PBE0-D3(BJ)/SMD//B3LYP-D4 gives the aqueous reaction HF + [Si(OH)3(OB(OH)3)]⁻ → [B(OH)4]⁻ + SiF(OH)3 (undissociated molecules at 1 mol/L in pure water, no explicit solvent) (remark: ωB97M-V favors borates' fluorination far too much, to judge by measurements; the continuum hydrates HF too weakly; continuum solvation is poor at so high a charge) a ΔrG(25 °C) of -22.2 kJ/mol. r²SCAN gives interstitial F at the coincidence interface of C54 TiSi2(001) with Si-terminated 3C-SiC(111) (most stable interstitial site, one solute atom per 0.59 nm², matched at 3:7 surface cells, rotated by 10.7°, SiC strained by 1.6% and 1%, with a the shortest axis and c the longest) (remark: not checked against measurements; an idealized interface, with no sites tried inside the SiC) an E_segr vs interstitial solute in bulk TiSi2 (<0 = bound) of -2.19 eV. LAK on r²SCAN geometries predicts that an O atom (bonded to 1 In and 2 Ga; 3.29 Å from the defect) at interstitial H (charge -1; as H on metal; nearest metals Zn at 1.6 Å, Ga at 1.9 Å, Zn at 2.3 Å, Ga at 2.8 Å and Ga at 3.0 Å) in amorphous oxide with a metal composition of In:Ga:Zn = 2:3:1 (remark: such values missed their lab check; a learned potential made the glass; usually not the lowest form at this charge) has a ¹⁷O quadrupolar coupling constant C_Q of 3.75 MHz. rev-vdW-DF2 predicts that SiH2Cl2* → SiHCl2* + H* on Cl-precovered Co/Si-terminated CoSi(100) (8.5 Cl/nm²) (1.17 nm² cell) (remark: not checked against measurements; the surface itself rearranges; it may split as it lands; the layer rearranges into a higher form than its reference, and a lower one may exist; the products may have a lower form, or attract) has a surface reaction energy ΔE, each adsorbate in its own cell of 1.04 eV. LAK with a full core hole on r²SCAN geometries gives an O atom (neighbours Ga at 1.93 Å (which has 4 O), Zn at 2.01 Å (5 O), Zn at 2.06 Å (4 O), In at 2.23 Å (6 O); 3.59 Å from the defect) at an O vacancy (charge +2; the missing O was bonded to 1 In and 3 Zn; nearest metals Zn at 2.0 Å, In at 2.2 Å, Zn at 2.4 Å, Zn at 2.7 Å and Zn at 3.3 Å) in InGaZnO4 with an amorphous structure (remark: such values missed their lab check; a learned potential made the glass; includes a lasting rearrangement of the glass) a shift in the O K-edge absorption threshold with respect to the same atom without the defect of -0.04 eV and a shift in the center of gravity of the O K-edge absorption relative to the same atom without the defect of -0.05 eV. rev-vdW-DF2//r²SCAN+rVV10 predicts that bis(ethylcyclopentadienyl)ruthenium adsorbed on a full inhibitor layer of ethanethiol (bound by EtSH → C2H5S* + ½ H2; 6.1 per nm²), less one molecule per cell, on bare Cu(111) slab (1.48 nm² cell) (remark: not checked against measurements) has an adsorption energy for molecular (undissociated) adsorption, negative if favorable of -0.68 eV. PBEsol ΔSCF on r²SCAN+rVV10 geometries predicts that an N atom (bonded to 3 C) of gaseous 1-dimethylamino-2-methyl-2-propanol (Hdmamp) (isolated molecule) has a N 1s binding energy (referenced to the vacuum level, calibrated to one measured line) of 404.97 eV and a XPS chemical shift of N 1s vs. N bonded to 3 H in NH3(g) of -0.55 eV. PBE0-D3(BJ)//ωB97X-D3(BJ) predicts that the gas-phase dissociative electron attachment e⁻ + AsEt3 → AsEt2⁻ + C2H5 (remark: not checked against measurements) has a thermochemical threshold Eth(0 K) of 1.82 eV. PBEsol with a finer k-mesh on r²SCAN+rVV10 geometries predicts that a zero-bias MIM junction of FE Hf0.5Zr0.5O2(001) (Pca2_1) with V(110) on both sides (8 cation planes thick, ordered alloy, bcc V strained to fit the film, abrupt single-domain model, polarization counted from cubic fluorite) (remark: the same calculation in HSE06 missed its lab check) has an electron injection barrier at the electrode from which the polarization points away of 0.90 eV, an electron Schottky barrier height with polarization pointing toward the interface of 0.47 eV, a hole barrier Φh at the interface with negative bound polarization charge of 3.14 eV and a p-type Schottky barrier with polarisation pointing towards the interface of 3.56 eV. r²SCAN gives non-polar orthorhombic (Pbcn) HfO2 with Si on 12.5% of the cation sites, with the dopants filling adjacent cation planes in turn, normal to the polar phase's a axis (stress-free, Hf28Si4O64 cell) (remark: not checked against measurements) a shortest pseudocubic lattice parameter of 4.828 Å, a bpc (apc ≤ bpc ≤ cpc) of 5.175 Å and a largest of the three pseudocubic cell lengths of 5.627 Å. LDA on r²SCAN geometries gives the antiphase boundary on (110) in BP (F-43m) (remark: not checked against measurements) a fault energy per unit area of 550 mJ/m². HSE06 (partly with r²SCAN force constants) + T-matrix and Boltzmann transport gives interstitial O in β-Si3N4 (P63/m) (neutral, 1e20 defects/cm³, averaged over directions) (remark: the same calculation in r2SCAN missed its lab check; this method makes the pure crystal's conductivity far too high) a phonon heat conductivity at a temperature of 200 K of 212 W/(m·K), a phonon heat conductivity at a temperature of 400 K of 98.7 W/(m·K) and a phonon heat conductivity at a temperature of 600 K of 65.0 W/(m·K). HSE06 + Boltzmann transport with a constant mean free path predicts that MgRu2Sc3 (P4/mmm, No. 123) (r2SCAN structure) (remark: the same calculation in r2SCAN missed its lab check) has a single-band carrier concentration at 295 K from the absolute value of the mean RH of 1.94 ×10²² cm⁻³ and a μH(295 K) per nm of mean free path of 2.58 cm²/Vs. rev-vdW-DF2 with spin-orbit coupling predicts that 7L-MoSe2 in the AbA/BcB/CaC/AbA/BcB/CaC/AbA stacking configuration (sites lettered from the bottom, anions in capitals) (remark: not checked against measurements) has an avg. ESP at layer 2 atoms minus avg. ESP at layer 1 atoms (bottom-up numbering) of -43.8 mV, an avg. ESP at layer 3 atoms minus avg. ESP at layer 2 atoms (bottom-up numbering) of -55.0 mV, an avg. ESP at layer 4 atoms minus avg. ESP at layer 3 atoms (bottom-up numbering) of -54.9 mV, an avg. ESP at layer 5 atoms minus avg. ESP at layer 4 atoms (bottom-up numbering) of -55.0 mV, an avg. ESP at layer 6 atoms minus avg. ESP at layer 5 atoms (bottom-up numbering) of -55.2 mV and an avg. ESP at layer 7 atoms minus avg. ESP at layer 6 atoms (bottom-up numbering) of -63.6 mV. ωB97M-V//ωB97X-D3(BJ) gives the reactant complex of the gas-phase reaction MoOF4 + cyclo[OSiH2OSiH2] → MoO(OSiH2OSiH2F)F3 (singlet; second reactant: a molecular model of a siloxane ring of two Si; surface modeled: silica) (remark: not checked against measurements) an enthalpy change from the free reactants at 298 K of -78.0 kJ/mol. r²SCAN+rVV10 predicts that the 180° domain wall on (10-10) in wurtzite GaN (the zigzag inversion boundary IDB*, at +2% biaxial strain across the polar axis) (remark: not checked against measurements) has a domain wall formation energy per unit area of 303.7 mJ/m², a domain-wall sideways-motion barrier per unit area (entire wall advancing one step) of 476.7 mJ/m², a zero-barrier field for rigid domain-wall motion at 0 K of 25 MV/cm and a polarization difference across the domain wall of 253.5 μC/cm2.